Formula & Symmetry & System & Theory & Remark & Quadrupole coupling eQVzz/h of ²⁷Al [MHz] & Net spin on the atom (in its Voronoi cell) [electrons] \\
\hline
wurtzite AlN & P6$_{3}$mc, no. 186 & Ti at the Al position adjacent to Zr at the Al position, charge 0, spin 1, about Cs symmetry, nucleus: Al with 4 N at 1.86 to 1.89 Å, 5.46 Å from the atom with the most spin, mean of 2 alike & r2SCAN on HSE06 geometries & the ground state is unsure & -1.99 & 0.005 \\
alpha-Al2O3 & R-3c & Ge on Al's site next to Zr on Al's site, charge +1, spin 1/2, about C3 symmetry, nucleus: Al with 6 O at 1.82 to 2.03 Å, 3.76 Å from the atom with the most spin, mean of 3 alike & DD-PBE0 on HSE06 geometries & this charge is never the stable one & 3.82 & 0.003 \\